We ran r2SCAN+rVV10 with HSE06 band edges on tetragonal Ti4O5(101) on rhombohedral B6P(10-11) (remark: this method failed a lab check: a barrier's change between two metals on one substrate) and found that its Schottky barrier height for electrons is 1.66 eV and its Schottky barrier height for holes is 1.54 eV.